Simulation summary

ZrO2:Ce (Pca2₁, Ce on 6.25% of cation sites), (111)-oriented film, ε = -3% (biaxial), one Zr30Ce2O64 special quasirandom structure, monodomain, x1 along the long cell axis, x3 along P referenced to fluorite | r²SCAN+rVV10 (remark: not checked against measurements) | elastic constant C11 422 GPa | elastic constant C22 398 GPa | elastic constant C33 363 GPa | elastic constant C23 134 GPa | elastic constant C13 143 GPa | elastic constant C12 184 GPa
a 6-layer stack of MoS2 in AbA BcB AbA BcB AbA BcB stacking, sites lettered from the bottom, anions in capitals | HSE06 on r²SCAN+rVV10 geometries (remark: not checked against measurements) | mean electrostatic potential at layer 2's atoms minus layer 1's (from the bottom) -42.0 mV | mean electrostatic potential at layer 3's atoms minus layer 2's (from the bottom) 50.0 mV | mean electrostatic potential at layer 4's atoms minus layer 3's (from the bottom) -50.0 mV | mean electrostatic potential at layer 5's atoms minus layer 4's (from the bottom) 49.3 mV | mean electrostatic potential at layer 6's atoms minus layer 5's (from the bottom) -55.6 mV
Si27C18O45H54 model of porous organosilicate glass (SiCOH) with two methyls for every three silicon atoms, one CO2 molecule, at the bottleneck of one simulation cell, centered 2.25 Å from the nearest atom of the unperturbed glass, shortest guest–host contact O···H 2.63 Å | transition-state theory on r²SCAN+rVV10 (remark: not checked against measurements; the glass is a bond-switching model; the gas only turns or shifts at the saddle; the top is approximate, as no saddle converged; uncertain by an order of magnitude or more; a real film may be far more permeable) | log10 of the permeability in mol/(m s Pa) (that cell's, dilute gas, 200 °C) -12.5 | log10 of the permeability in mol/(m s Pa) (that cell's, dilute gas, 400 °C) -12.9
Si3H8* dissociation to SiH3SiH2* and SiH3* on the Si termination of ZrSi2(021) (c < a < b setting) | r²SCAN+rVV10//rev-vdW-DF2 (remark: the same calculation in rev-vdW-DF2 missed its lab check; the saddle is mainly another motion than the bond's breaking) | energy of the transition state relative to the gas-phase reactant -0.70 eV
reaction ReF6(g) + SiH4(g) → Re(SiH3)F5(g) + HF(g) | ωB97X-D3(BJ) | Re-F distance (reacting bond in the first reactant) 1.82 Å | Re-F Mayer bond order (reacting bond in the first reactant) 1.07 | Hirshfeld charge on the Re in the first reactant 0.92 e | H-Si distance (reacting bond in the second reactant) 1.48 Å | H-Si Mayer bond order (reacting bond in the second reactant) 0.96
Si–F bond-breaking reaction of SiH2(SiH3)–F, a cluster model for Si following halogen-based etching, with OH⁻(aq), 3 added explicit waters, c(etchant) = 1 mol/L, along the associative path | r²SCAN-D4/SMD//B3LYP-D4 (remark: this method missed its lab check) | Gibbs energy of the reactant complex relative to the separated reactants (25 °C) 32.9 kJ/mol | Gibbs energy of the intermediate relative to the separated reactants (adduct, 25 °C) -16.3 kJ/mol | Gibbs energy of the second transition state relative to the separated reactants (Si-F breaks, 25 °C) -12.3 kJ/mol | Gibbs energy of the product complex relative to the separated reactants (25 °C) -33.8 kJ/mol
A15 Nb3Bi, cell and coordinates from the r²SCAN meta-GGA | HSE06 + Boltzmann transport with a constant relaxation time (remark: the same calculation in r2SCAN missed its lab check on Hall coefficients for a constant mean free path; the mean Hall coefficient's sign depends on the scattering that is assumed) | ordinary weak-field Hall coefficient at 295 K (negative if electron-like) -3.42 ×10⁻¹⁰ m³/C
α-quartz SiO2(0001) with 9.7 geminal silanols per nm², etch step (*O)2SiF2 + PF3(g) → (*O)SiF3 + *OPF2 (PF3 breaking the Si-O back bond), 1.44 nm² cell | HSE06-D3(BJ)//r²SCAN+rVV10 (remark: r2SCAN+rVV10 missed its lab check on barriers) | activation barrier (from the adsorbed state) 3.30 eV | transition-state energy (relative to the separated reactants) 3.08 eV | reverse barrier 1.28 eV | overall barrier (largest rise from any state to a later one) 3.30 eV
aqueous-phase ligand substitution [Sr(H2O)9]²⁺ + H2PO4⁻ → [Sr(H2PO4)(H2O)7]⁺ + 2 H2O, ligand, in any protonation state: phosphate | LC-ωPBE-D3(BJ)/SMD//B3LYP-D4 with no outer waters (remark: the same calculation in ωB97M-V/SMD missed its lab check; the method's mean absolute error on like measurements is 8.8 log units) | log10 of the binding constant at 25 °C 3.8
clean (110) facet of Mo, reaction Ru(tmm)(CO)3 → C7H5O3Ru* + H* (by C-H scission; Ru(tmm)(CO)3 = tricarbonyl(trimethylenemethane)ruthenium) at a full inhibitor layer of ethanol (bound by EtOH → C2H5O* + ½ H2; 5.9 per nm²), less one molecule per cell,, in-plane cell area 1.54 nm², pressure of the gas 10 Pa | transition-state theory on r²SCAN+rVV10 (remark: not checked against measurements; a lower path may exist; from a constrained structure, not a true saddle; the inhibitors move aside, over an unknown barrier; the reference layer relaxed to a lower form; the top may be a constrained point on the way into the layer; with estimated vibrations) | Arrhenius activation energy of the reaction from the adsorbed state (250 °C) 0.96 eV | log10 of the prefactor of the reaction from the adsorbed state in s⁻¹ (250 °C) 14.0 | log10 of the rate constant of the reaction from the adsorbed state in s⁻¹ (250 °C) 4.8 | log10 of the reverse rate constant in s⁻¹ (250 °C) 1.4 | log10 of the reaction probability per collision (250 °C) -10.0
Pt2Al3 (P-3m1), off-center C on the Al site, Al (1a) site | RPBE (remark: not checked against measurements) | formation energy relative to that of C's most stable site (extreme Pt-rich limit, where a native defect costs no energy) 0.42 eV | formation energy relative to that of C's most stable site (extreme Al-rich limit, where a native defect costs no energy) 3.50 eV | formation energy relative to that of C's most stable site (chemical potentials midway between their two extremes) 1.54 eV
gas-phase ion-pair formation e⁻ + GaMe(SMe) → Ga(SMe)⁺ + CH3⁻ + e⁻ | r²SCAN-D4//ωB97X-D3(BJ) (remark: not checked against measurements) | thermochemical threshold energy at 0 K 9.61 eV
clean C54 TiSi2(001) surface, C atom (bonded to O and Co, and to 2 Si and Ti of the surface) of intact adsorbed CoCp(CO)2, surface concentration Γ = 0.64 nm⁻² | r²SCAN ΔSCF on r²SCAN+rVV10 geometries (remark: its lab check passed, but had no case like this; the thin slab distorts; the surface is metastable, as it has a lower form; at best metastable, as a reacted form is lower; a bond of the surface opens) | core-level C 1s binding energy (from the Fermi level, calibrated to one measured line) 284.20 eV
surface reaction CH3CHCH2_ads → CH2CHCH2_ads + H_ads on Ir(211) with 3.7 × 10¹⁴ cm⁻² of preadsorbed O, periodic surface cell of 1.09 square nanometres | RPBE//rev-vdW-DF2 (remark: not checked against measurements) | reaction energy (each species adsorbed separately) 0.15 eV
low-density amorphous InGaZnO4 (5.53 g/cm³), O atom (bonded to 1 In and 2 Ga at 1.92 to 2.12 Å), pristine, quenched model 6 | DFT-r2SCAN (remark: such values missed their lab check; a learned potential made the glass) | quadrupole coupling C_Q of ¹⁷O 6.49 MHz | field-gradient asymmetry η 0.43
Pca2₁ HfO2 with 6.25% La on cation sites, compensated by vacancies on 1.56% of O sites, (111) thin film under -2% biaxial strain, one quasirandom Hf30La2O63 supercell | r²SCAN+rVV10 | mean Born effective charge of La 4.32 e | mean Born effective charge of Hf 5.18 e | mean Born effective charge of O -2.60 e
gaseous S(OH)(OiPr)⁻, doublet, rearranged, anion of: hydroxo(isopropoxo)sulfur | ωB97X-D3(BJ) | Hirshfeld charge on the S atom -0.36 e | Hirshfeld spin population on the S atom 0.64
aqueous-phase complex formation step [SnF3(H2O)3]⁺ + F⁻ ⇄ [SnF4(H2O)2] + H2O | r²SCAN-D4/SMD//B3LYP-D4 with 12 explicit outer waters (remark: the same calculation in ωB97M-V/SMD missed its lab check; the method's mean absolute error on like measurements is 1.9 log units) | log10 of the binding constant at 25 °C 4.6
CH3C(CH2)OH on Ru/Si-terminated RuSi(110) (CsCl prototype) | rev-vdW-DF2 (remark: this method missed its lab check) | adsorption energy (negative if bound) -0.92 eV | formation energy (against CH4(g), H2O(g) and H2(g)) 2.42 eV
otherwise H-covered 4H-SiC(0001), reaction SiH2Cl2(g) → SiH2Cl* + Cl* (dissociative adsorption) at two neighbouring top atoms (bare Si and bare Si), 0.98 nm² cell | RPBE//r²SCAN+rVV10 (remark: r2SCAN+rVV10 missed its lab check on barriers; a spin crossing wasn't calculated; its electronic state is in doubt) | activation barrier (from the adsorbed state) 0.18 eV | transition-state energy (relative to the separated reactants) 0.36 eV | reverse barrier 2.35 eV | overall barrier (largest rise from any state to a later one) 0.36 eV
bare NiAl (110) substrate, C atom (bonded to H, O and 2 C) of intact adsorbed iPrOH, surface concentration Γ = 1.08 nm⁻² | r²SCAN ΔSCF on r²SCAN+rVV10 geometries (remark: its lab check passed, but had no case like this; the hole is probably overscreened in this small cell) | core-level C 1s binding energy (from the Fermi level, calibrated to one measured line) 286.93 eV
removal of OH from gaseous WF2(OH) to leave WF2 | PBE0-D3(BJ)//ωB97X-D3(BJ) (remark: not checked against measurements; a ground state's spin is unsure) | bond dissociation energy at 0 K 4.51 eV
HfZrO4 (HZO) (P21), F substituting for O, ordered alloy, lattice site 2a, coordination shell Zr ×2, Hf ×1, O ×1 at avg. 2.21 Å, μ_i = μ_i(pure element) | DFT-HSE06 (remark: not checked against measurements) | formation energy with Fermi level in mid gap -0.96 eV | most stable charge with Fermi level in mid gap 1 e | formation energy with Fermi level at valence band top (charge +1) -3.84 eV | formation energy with Fermi level at valence band top (charge 0) 1.43 eV | formation energy with Fermi level at valence band top (charge -1) 6.83 eV
bare Ru(0001), C atom (in CH3; bonded to 3 H, and to 3 Ru of the surface) of reacted Pt(MeCp)Me3 (split into C2H6Pt (on Ru), C6H7 (on Ru) and CH3 (on Ru)), coverage 0.99 per nm² | r²SCAN ΔSCF on r²SCAN+rVV10 geometries (remark: not checked against measurements; other products may be lower) | core-level C 1s binding-energy shift (relative to C bonded to 3 H and Pt in gaseous Pt(MeCp)Me3, after adding the adsorbate-free surface's work function) -0.06 eV | initial-state part of the C 1s shift (relative to C bonded to 3 H and Pt in gaseous Pt(MeCp)Me3, after adding the adsorbate-free surface's work function) 2.41 eV | final-state (screening) part of the C 1s shift (relative to C bonded to 3 H and Pt in gaseous Pt(MeCp)Me3, after adding the adsorbate-free surface's work function) -2.47 eV